{"formula": "GdAl", "sg": "No. 63", "xc": "DFT (r2SCAN)", "magnetization M [μ_B/atom]": 0.00}
{"formula": "RbNa2Pa2O7", "sg": "No. 139", "xc": "DFT (r2SCAN)", "magnetization M [μ_B/atom]": 0.07}
{"formula": "KHgPuSe3", "sg": "No. 63", "xc": "r2SCAN+rVV10", "magnetization M [μ_B/atom]": 0.83}
{"formula": "Fe3Ir3Ga2", "sg": "No. 47", "xc": "DFT (r2SCAN)", "magnetization M [μ_B/atom]": 0.00}
{"formula": "Mn3GeO6", "sg": "R3", "xc": "r2SCAN+U", "magnetization M [μ_B/atom]": 0.30}
{"formula": "Ca2NiPt4Si3", "sg": "No. 115", "xc": "DFT (r2SCAN)", "magnetization M [μ_B/atom]": 0.04}
{"formula": "Ti5TaNb6", "sg": "No. 65", "xc": "DFT (r2SCAN)", "magnetization M [μ_B/atom]": 0.00}
{"formula": "Mg14FeVO16", "sg": "No. 123", "xc": "r2SCAN+U", "magnetization M [μ_B/atom]": 0.00}
{"formula": "Ti5SiB2", "sg": "No. 140", "xc": "DFT (r2SCAN)", "magnetization M [μ_B/atom]": 0.52}
{"formula": "Ca5Si2As2", "sg": "No. 64", "xc": "r2SCAN+rVV10", "magnetization M [μ_B/atom]": 0.00}
{"formula": "LiCrP2O7", "sg": "C2", "xc": "r2SCAN+U", "magnetization M [μ_B/atom]": 0.00}
{"formula": "V3Cr2Co", "sg": "No. 123", "xc": "DFT (r2SCAN)", "magnetization M [μ_B/atom]": 0.07}
{"formula": "NaAg2TeCl8", "sg": "P2/m", "xc": "r2SCAN+rVV10", "magnetization M [μ_B/atom]": 0.08}
{"formula": "Fe5Rh3", "sg": "No. 229", "xc": "DFT (r2SCAN)", "magnetization M [μ_B/atom]": 2.31}
{"formula": "PbMnPuO6", "sg": "No. 163", "xc": "DFT (r2SCAN)", "magnetization M [μ_B/atom]": 0.56}
{"formula": "Sc2MnPd", "sg": "P4/mmm", "xc": "DFT (r2SCAN)", "magnetization M [μ_B/atom]": 0.83}
{"formula": "La7Co2Bi3", "sg": "No. 65", "xc": "r2SCAN+rVV10", "magnetization M [μ_B/atom]": 0.07}
{"formula": "C28H24CoN18", "sg": "No. 2", "xc": "r2SCAN+rVV10", "magnetization M [μ_B/atom]": 0.04}
{"formula": "LiPdGeO4", "sg": "No. 74", "xc": "DFT (r2SCAN)", "magnetization M [μ_B/atom]": 0.00}
{"formula": "Ba4CaMo3O12", "sg": "No. 71", "xc": "r2SCAN+U", "magnetization M [μ_B/atom]": 0.00}
{"formula": "Fr2PuCl6", "sg": "No. 164", "xc": "r2SCAN+rVV10", "magnetization M [μ_B/atom]": 0.44}
{"formula": "Rb3Na2AgF9", "sg": "C2/m", "xc": "DFT (r2SCAN)", "magnetization M [μ_B/atom]": 0.07}
{"formula": "RbHg2MnBr8", "sg": "No. 2", "xc": "r2SCAN+U+rVV10", "magnetization M [μ_B/atom]": 0.33}
{"formula": "FeNi6Au", "sg": "P4/mmm", "xc": "DFT (r2SCAN)", "magnetization M [μ_B/atom]": 0.90}
{"formula": "Cs3MoBr7", "sg": "No. 8", "xc": "r2SCAN+U+rVV10", "magnetization M [μ_B/atom]": 0.18}
{"formula": "HfNbSn", "sg": "No. 107", "xc": "DFT (r2SCAN)", "magnetization M [μ_B/atom]": 0.00}
{"formula": "La5Ir2", "sg": "No. 15", "xc": "DFT (r2SCAN)", "magnetization M [μ_B/atom]": 0.05}
{"formula": "Tl3Pu3HfTe8", "sg": "No. 166", "xc": "r2SCAN+rVV10", "magnetization M [μ_B/atom]": 0.00}
{"formula": "KMnSb", "sg": "No. 129", "xc": "r2SCAN+rVV10", "magnetization M [μ_B/atom]": 0.00}
{"formula": "NaCd2MoF8", "sg": "No. 65", "xc": "r2SCAN+U", "magnetization M [μ_B/atom]": 0.25}
{"formula": "RbLiMnTe2", "sg": "No. 119", "xc": "r2SCAN+rVV10", "magnetization M [μ_B/atom]": 0.00}
{"formula": "Sc10Bi3Te3", "sg": "No. 189", "xc": "DFT (r2SCAN)", "magnetization M [μ_B/atom]": 0.00}